r²SCAN+rVV10 predicts that the band of the bend of OH bonded to Si (the lower in wavenumber of 2 such; 3 modes per cell) at the reacting site before the step O-H* + O-Ru(C5H5)* → (O)2Ru* + CpH (earlier: RuCp2 binds at O-H and loses Cp as CpH) on amorphous SiO2 with a surface OH density of 4.1 nm⁻² (cell area 1.5 nm²) (remark: such values missed their lab check in r2SCAN+rVV10; one small patch, and a learned potential made the glass) has a harmonic wavenumber of the lowest mode in the band of 852 cm-1, a maximum harmonic wavenumber among the band's modes of 889 cm-1, a harmonic IR band position for out-of-plane polarization of 863 cm-1 and a harmonic IR band position for light polarized parallel to the surface of 857 cm-1.